r2SCAN-D4 gives Sn in FER-type silica with 0 Ge a binding of H2O of 72.2 kJ/mol, a density of 1.94 g/cm³ and a largest sphere that passes of 4.0 Å.